First-principles data

Mg2Zn2S3Se (Amm2) was studied in MACE-MPA-0 (machine-learned potential), where its formation energy from the elements equals -1.06 eV atom⁻¹.

Within r2SCAN+rVV10, Y8FeGa2 (C2/m) is found to have a formation energy from the elements of -0.19 eV atom⁻¹.